| Formula | Symmetry | Theory | Result |
|---|---|---|---|
| TaMnNiPt | Pmmm | r²SCAN | mean Bader atomic volume of tantalum 13.2 Å3; mean Bader atomic volume of manganese 11.0 Å3; mean Bader atomic volume of nickel 12.0 Å3; mean Bader atomic volume of platinum 19.0 Å3 |
| Bi2Pd(SeO3)4 | P21/c | r²SCAN | mean Bader atomic volume of bismuth 17.1 Å3; mean Bader atomic volume of palladium 20.6 Å3; mean Bader atomic volume of selenium 17.8 Å3; mean Bader atomic volume of oxygen 14.2 Å3 |
| ZrPd5Au2 | No. 55 | r²SCAN | mean Bader atomic volume of zirconium 12.2 Å3; mean Bader atomic volume of palladium 16.0 Å3; mean Bader atomic volume of gold 18.3 Å3 |
| Ag3SnTe3 | No. 148 | r2SCAN+rVV10 | mean Bader atomic volume of silver 21.2 Å3; mean Bader atomic volume of tin 23.0 Å3; mean Bader atomic volume of tellurium 34.0 Å3 |
| Cs2Y2Bi2S | No. 139 | r2SCAN+rVV10 | mean Bader atomic volume of cesium 43.6 Å3; mean Bader atomic volume of yttrium 17.5 Å3; mean Bader atomic volume of bismuth 58.9 Å3; mean Bader atomic volume of sulfur 28.7 Å3 |
| Sc3In2 | No. 166 | r²SCAN | mean Bader atomic volume of scandium 14.4 Å3; mean Bader atomic volume of indium 35.7 Å3 |
| HoCu4Au | F-43m | r²SCAN | mean Bader atomic volume of holmium 14.3 Å3; mean Bader atomic volume of copper 12.8 Å3; mean Bader atomic volume of gold 21.4 Å3 |
| Ag2B2SeS3 | No. 5 | r²SCAN | mean Bader atomic volume of silver 18.9 Å3; mean Bader atomic volume of boron 4.6 Å3; mean Bader atomic volume of selenium 23.4 Å3; mean Bader atomic volume of sulfur 21.3 Å3 |
| Sr5(BO3)3F | Pnma | r²SCAN | mean Bader atomic volume of strontium 16.8 Å3; mean Bader atomic volume of boron 1.7 Å3; mean Bader atomic volume of oxygen 16.1 Å3; mean Bader atomic volume of fluorine 16.1 Å3 |
| CaPd4 | No. 74 | r²SCAN | mean Bader atomic volume of calcium 11.6 Å3; mean Bader atomic volume of palladium 18.3 Å3 |
| Na2AgSrBr5 | No. 36 | r2SCAN+rVV10 | mean Bader atomic volume of sodium 10.1 Å3; mean Bader atomic volume of silver 24.0 Å3; mean Bader atomic volume of strontium 19.4 Å3; mean Bader atomic volume of bromine 40.9 Å3 |
| C13H10N2O3 | No. 2 | r2SCAN+rVV10 | mean Bader atomic volume of carbon 10.0 Å3; mean Bader atomic volume of hydrogen 5.5 Å3; mean Bader atomic volume of oxygen 16.5 Å3; mean Bader atomic volume of nitrogen 10.7 Å3 |
| Fe4Rh3 | No. 139 | r²SCAN | mean Bader atomic volume of iron 11.0 Å3; mean Bader atomic volume of rhodium 15.9 Å3 |
| Cs6NiSi2S8 | No. 2 | r2SCAN+rVV10 | mean Bader atomic volume of cesium 39.0 Å3; mean Bader atomic volume of nickel 13.7 Å3; mean Bader atomic volume of silicon 5.8 Å3; mean Bader atomic volume of sulfur 35.8 Å3 |
| Ba3Ag2S4 | No. 12 | r2SCAN+rVV10 | mean Bader atomic volume of silver 20.2 Å3; mean Bader atomic volume of barium 26.1 Å3; mean Bader atomic volume of sulfur 29.3 Å3 |
| Mg2VRh3 | No. 123 | r²SCAN | mean Bader atomic volume of magnesium 5.1 Å3; mean Bader atomic volume of vanadium 9.5 Å3; mean Bader atomic volume of rhodium 22.0 Å3 |
| Sr2BiPtO6 | No. 12 | r²SCAN | mean Bader atomic volume of strontium 16.7 Å3; mean Bader atomic volume of bismuth 13.5 Å3; mean Bader atomic volume of platinum 19.0 Å3; mean Bader atomic volume of oxygen 13.9 Å3 |
| Ac3MgAlS7 | No. 173 | r²SCAN | mean Bader atomic volume of magnesium 5.5 Å3; mean Bader atomic volume of aluminum 5.0 Å3; mean Bader atomic volume of actinium 24.4 Å3; mean Bader atomic volume of sulfur 30.8 Å3 |
| Li2HfZrO2N2 | No. 123 | r²SCAN | mean Bader atomic volume of lithium 2.9 Å3; mean Bader atomic volume of hafnium 10.4 Å3; mean Bader atomic volume of zirconium 10.3 Å3; mean Bader atomic volume of oxygen 14.2 Å3; mean Bader atomic volume of nitrogen 14.2 Å3 |
| In2GaF5 | No. 15 | r2SCAN+rVV10 | mean Bader atomic volume of indium 29.2 Å3; mean Bader atomic volume of gallium 6.5 Å3; mean Bader atomic volume of fluorine 13.6 Å3 |
| MgMnScS4 | No. 15 | r²SCAN | mean Bader atomic volume of magnesium 6.5 Å3; mean Bader atomic volume of manganese 10.4 Å3; mean Bader atomic volume of scandium 10.0 Å3; mean Bader atomic volume of sulfur 29.4 Å3 |
| Nd2BC | No. 12 | r2SCAN+rVV10 | mean Bader atomic volume of neodymium 28.3 Å3; mean Bader atomic volume of boron 12.8 Å3; mean Bader atomic volume of carbon 17.3 Å3 |
| SrGeV2O8 | No. 15 | r²SCAN | mean Bader atomic volume of strontium 17.5 Å3; mean Bader atomic volume of germanium 5.9 Å3; mean Bader atomic volume of vanadium 7.5 Å3; mean Bader atomic volume of oxygen 15.7 Å3 |
| Ba2Ni7P4 | No. 31 | r²SCAN | mean Bader atomic volume of barium 23.7 Å3; mean Bader atomic volume of nickel 12.5 Å3; mean Bader atomic volume of phosphorus 17.0 Å3 |